Compound & Space group & Functional & Remark & Energy of mixing from Au3In and Ag3In in the I4/mmm structure [meV/atom] \\
\hline
orthorhombic InAu$_{2}$Ag & F222 & PBE & doubtful: it includes the strain energy of another functional's geometry & -51.92 \\